PBE+D3+U gives ordered CdSe0.5Te0.5 [P3m1] an average volume per atom of 31.7 Å^3/atom.
DFT-PBEsol predicts that BaSe3 [P-421m] (ε_[100] = +1.5%, uniaxial) has a ΔE vs. the undeformed cell of 0.654 meV/atom and a stress along the uniaxial loading direction (positive for tension) of 0.528 GPa.
HSE06@PBE gives BaCdPF [P4/nmm] a calculated band-gap energy of 1.87 eV.
GW (G0W0@PBEsol) gives ordered Ga0.5Al0.5N [P3m1] (+0.5% (0001) biaxial strain) a calculated band-gap energy of 4.26 eV.
revPBE predicts that a 2D sheet of MoSe2 has an E_vac − E_CBM of 3.86 eV.
DFT (r2SCAN) gives MnPtTe2 [Pmma] (ε_[100] = +1%, uniaxial) (remark: doubtful: it relaxed to a cell whose proportions differ from the given one's by over 8%) a net magnetization of 1.07 μB per atom.
vdW-DF-C09 gives InGaSbAs [R3m] an electronic density of states at the Fermi level N(EF) of 0.096 states/eV per atom.
PET-OMAD-S (machine-learned potential) predicts that TiMoGe2Si2 [C2] has an E_form of -0.47 eV per atom.